Calculated properties

[GGA-PBEsol] C2GeSi7 (R3m): volume per atom = 15.9 Å³ per atom
[r²SCAN] In1 Mg1 Sr1 Zn1 (R3m): volume per atom = 27.6 Å³ per atom
[MACE-MPA-0+D3(BJ) (machine-learned potential)] In2 S2 Se1 (Imm2): volume per atom = 27.1 Å³ per atom
[GGA-PBEsol] Ca1 Mo1 O6 Pb2 (C2/m): harmonic average of the effective mass of holes over crystal directions = 0.713 m_0, Hill shear modulus = 37.23 GPa, isotropic Young's modulus in the Voigt–Reuss–Hill (VRH) scheme = 100.1 GPa, Poisson's ratio νH in the Hill approximation = 0.344, longitudinal acoustic velocity (polycrystalline average) = 4.511 km/s
[DFT-LDA] C1 Sn3 (P3m1): density of states within about 0.4 eV of the Fermi energy = 0.346 states/eV per atom
[r²SCAN] Be2 Hg1 S1 Se2 (Cmc2₁): volume per atom = 19.5 Å³ per atom
[HSE] Bi1 Rb1 S1 Te1 (R3m): calculated bandgap = 1.94 eV
[GGA-PBEsol] Al1 Bi1 Ga1 P1 (Pmm2): heat of formation = -0.09 eV atom⁻¹
[r²SCAN+D3(BJ)] ordered Zn₂Sn₀.₂₅Ge₀.₇₅O₄ (Cm): effective mass of electrons = 0.26 m_0
[HSE] Hg4 Mg1 Se1 Te5 Zn1 (Cm): heat of formation = -0.48 eV atom⁻¹
[r²SCAN+SOC] Na2SnCd2Te4 (C2/m): heat of formation = -0.61 eV atom⁻¹
[HSE] CaGaN (P4/nmm): density of states within about 0.2 eV of the Fermi energy = 0.116 states/eV per atom
[PET-OMat-S (machine-learned potential)] Co1 Mn1 Ni4 (Pmm2): Hill shear modulus = 75.60 GPa, isotropic Young's modulus in the Voigt–Reuss–Hill (VRH) scheme = 179.8 GPa, Poisson's ratio νH in the Hill approximation = 0.189, longitudinal acoustic velocity (polycrystalline average) = 4.765 km/s, S-wave velocity of the polycrystalline material = 2.950 km/s, Debye temperature derived from elastic moduli = 434.1 K
[rVV10] Au1 Cl6 Zr1 (P1̄), ε_biax = -3% in the (010) plane, all other strains zero: density of states within about 0.2 eV of the Fermi energy = 0.575 states/eV per atom, energy difference ΔE with respect to the unstrained lattice = 13.01 meV/atom, mean biaxial stress (tension positive) = -2.987 GPa
[HSE] Ir1 Ni1 Pt1 V1 (Pmmm) (remark: doubtful): volume per atom = 13.5 Å³ per atom
[PET-OMAD-S (machine-learned potential)] Hg2 S3 Se3 Zn4 (P3m1), +2% strain along the [0001] axis, no transverse cell relaxation (remark: without LO-TO splitting): maximum zone-center phonon frequency (no LO-TO splitting) = 314 cm-1
[DD-PBE0+SOC] PoTeCl2 (C2/m): calculated bandgap = 0.72 eV
[optB88-vdW] Ge5STe4 (C2/m) (remark: doubtful): effective mass of electrons = 0.05 m_0
[HISS] TaW3 (Immm), -1% biaxial strain in the (001) plane: density of states within about 0.2 eV of the Fermi energy = 0.293 states/eV per atom, average Fermi velocity = 8.257 10⁵ m/s, energy difference ΔE with respect to the unstrained lattice = 5.285 meV/atom, mean biaxial stress (tension positive) = -5.098 GPa
[HSE] ordered AlP₀.₇₅As₀.₂₅ (I4̄2m), +1.2% uniaxial strain parallel to [001]: calculated minimum direct energy gap = 2.263 eV
[GGA-PBEsol] ordered BeS₀.₂Te₀.₈ (R3m), -1% equibiaxial strain in (101̄0): calculated bandgap = 1.43 eV
[SevenNet-l3i5 (machine-learned potential)] Ag1 Mg1 O6 Se2 (C2/m), +2.4% uniaxial strain parallel to [100]: volume per atom = 16.0 Å³ per atom
[DFT-LDA] Br1 Se1 V1 (P2₁/m): calculated bandgap = 0.00 eV
[r²SCAN] alpha-B (R-3m), +0.75% uniaxial strain along [11-20]: static dielectric constant ε0 = 9.2 [experiment: unstrained B (β-B, R-3m): static permittivity = 13 (at 0.5 MHz)]
[r²SCAN] Cu1 Pt2 W1 (Pmmm), lattice fixed to that of WRh₂Cu: average distance from each atom to its closest neighbor = 2.652 Å, average of the 12 shortest interatomic distances from the Pt site = 2.689 Å
[r²SCAN] ordered SnS₀.₂₅Se₀.₂₅Te₀.₅ (R3̄m), pressurized to 1.5 GPa (remark: without LO-TO splitting): maximum zone-center phonon frequency (no LO-TO splitting) = 193 cm-1
[HSE] ordered BeMgSe₀.₅Te₁.₅ (R3m) (remark: without LO-TO splitting): maximum zone-center phonon frequency (no LO-TO splitting) = 522 cm-1
[r²SCAN] ordered Ba₀.₅Sr₀.₅MgSe₀.₅S₁.₅ (Pmm2): one-third of the trace of the high-frequency dielectric tensor = 4.673, n_avg (long-wavelength limit, mean over directions) = 2.162
[GGA-PBEsol] ordered ScAl₀.₅Ga₀.₅ (Amm2) (remark: doubtful: the cell and its end members may not have kept one structure): formation energy referenced to the Cmcm phases of ScGa and ScAl = 7.868 meV/atom
[HSE] Ge4 Mn1 S2 Se3 (R3m) (remark: not the ground state): effective mass of electrons = 0.30 m_0
[TM] Br6 Ga1 Nb1 (R3̄): calculated bandgap = 0.35 eV
[GGA-PBEsol] ordered LiBeP₀.₅As₀.₅ (P6̄m2): wavenumber of the lowest-lying optical phonon at the Brillouin zone centre (negative if imaginary) = 97.78 cm-1, one-third of the trace of the high-frequency dielectric tensor = 11.17, n_avg (long-wavelength limit, mean over directions) = 3.342